First-principles data

CdZn3Se2Te2 in Pm, +2.4% biaxial strain in the (001) plane | PBEsol | strain energy Es 8.255 meV/atom | half-trace of the in-plane stress tensor (compression negative) 2.160 GPa
MnCoPt2 in Pmmm, -3.6% uniaxial strain along [100], other dimensions held | PBEsol (remark: doubtful) | strain energy Es 25.93 meV/atom
La2InAl2Sb in #44, -3% (001) biaxial strain | PBEsol | strain energy Es 16.55 meV/atom | half-trace of the in-plane stress tensor (compression negative) -3.418 GPa
HfGeO4 in Cmmm, +2% biaxial strain in the (001) plane, other dimensions held | SevenNet-0 (machine-learned potential) | strain energy Es 11.88 meV/atom | half-trace of the in-plane stress tensor (compression negative) 8.009 GPa
hcp Tc in P63/mmc, -1.2% uniaxial strain along [1-100] | PET-OMAD-S (machine-learned potential) | strain energy Es 1.439 meV/atom | axial stress under uniaxial loading (tensile positive) -3.003 GPa
YReRu2Si2 in #65, -2% [100] uniaxial strain | SevenNet-0 (machine-learned potential) | strain energy Es 2.720 meV/atom | axial stress under uniaxial loading (tensile positive) -2.694 GPa
WAs2O7 in P21/c, +2.4% biaxial strain in the (010) plane, other dimensions held | LDA | strain energy Es 4.763 meV/atom | half-trace of the in-plane stress tensor (compression negative) 2.594 GPa
manganese metagermanate (MnGeO3) in #161, (0001) in-plane biaxial strain of -3.6%, no out-of-plane cell relaxation | MACE-MPA-0 (machine-learned potential) | strain energy Es 43.06 meV/atom | half-trace of the in-plane stress tensor (compression negative) -19.76 GPa
Fe5Mo3 in Im-3m, +3.6% biaxial strain in the (111) plane, other dimensions held | EAM (force field) | strain energy Es 47.28 meV/atom | half-trace of the in-plane stress tensor (compression negative) 14.96 GPa
GST124 (GeSb2Te4) in #166, -1% [1-100] uniaxial strain | LDA | strain energy Es 0.339 meV/atom | axial stress under uniaxial loading (tensile positive) -0.420 GPa
w-BN in P63mc, -0.75% biaxial strain in the (0001) plane | PET-OMAD-S (machine-learned potential) | strain energy Es 2.183 meV/atom | half-trace of the in-plane stress tensor (compression negative) -8.048 GPa
InAlSb2 in Pmn21, +0.75% biaxial strain in the (100) plane | PBE | strain energy Es 1.080 meV/atom | half-trace of the in-plane stress tensor (compression negative) 0.603 GPa
Li2FeCoP2 in #115, -1% (001) biaxial strain | CHGNet 0.3.0 (machine-learned potential) | strain energy Es 0.839 meV/atom | half-trace of the in-plane stress tensor (compression negative) -1.193 GPa
WO3 in Pm-3m, +2% biaxial strain in the (001) plane, other dimensions held | PBE | strain energy Es 20.20 meV/atom | half-trace of the in-plane stress tensor (compression negative) 11.65 GPa
MnP-type FeP in Pnma, +4.5% biaxial strain in the (001) plane, other dimensions held | PET-OMat-S (machine-learned potential) | strain energy Es 58.03 meV/atom | half-trace of the in-plane stress tensor (compression negative) 16.21 GPa
WTiO4 in #65, (010) in-plane biaxial strain of +3%, no out-of-plane cell relaxation | r2SCAN (remark: doubtful) | strain energy Es 38.76 meV/atom
InAl3O6 in #8, -1% (001) biaxial strain | SevenNet-0 (machine-learned potential) | strain energy Es 2.029 meV/atom | half-trace of the in-plane stress tensor (compression negative) -2.994 GPa
ZrTa2Si6 in #21, -2.4% (010) biaxial strain | SevenNet-l3i5 (machine-learned potential) | strain energy Es 20.70 meV/atom | half-trace of the in-plane stress tensor (compression negative) -9.322 GPa
zirconium monosulfide (ZrS) in #129, -2.25% (001) biaxial strain | SevenNet-l3i5 (machine-learned potential) | strain energy Es 15.87 meV/atom | half-trace of the in-plane stress tensor (compression negative) -6.457 GPa
GeSi2O6 in C2, -1% biaxial strain in the (001) plane | rigid-ion Morse (force field) | strain energy Es 0.658 meV/atom | half-trace of the in-plane stress tensor (compression negative) -0.773 GPa
Sn3GeSi2N8 in #6, -0.75% (001) biaxial strain | SevenNet-0 (machine-learned potential) | strain energy Es 0.829 meV/atom | half-trace of the in-plane stress tensor (compression negative) -1.256 GPa
NaBiH6 in R-3, -1.5% biaxial strain in the (0001) plane | MACE-MPA-0 (machine-learned potential) | strain energy Es 0.282 meV/atom | half-trace of the in-plane stress tensor (compression negative) -0.194 GPa
Bi3SbTe6 in #160, -1% (0001) biaxial strain | PET-MAD-S 1.6+D3(BJ) (machine-learned potential) | strain energy Es 1.158 meV/atom | half-trace of the in-plane stress tensor (compression negative) -0.549 GPa
Sc2PbS4 in Pnma, +2.4% biaxial strain in the (001) plane | PET-MAD-S 1.6 (machine-learned potential) | strain energy Es 7.986 meV/atom | half-trace of the in-plane stress tensor (compression negative) 2.389 GPa